Computed values

crystal & symmetry & system & functional & cell spin magnetic moment [Bohr magnetons] & highest spin moment of any atom [Bohr magnetons] \\
\hline
LiBSiO4 & I-4 & Sn substituting for B, 1 in 5 & r2SCAN+rVV10 & 1 & 0.113 \\
spinel Rh2ZnO4 & - & neutral v_Rh, periodic cell with 56 atoms & RPBE & 0.998 & 0.103 \\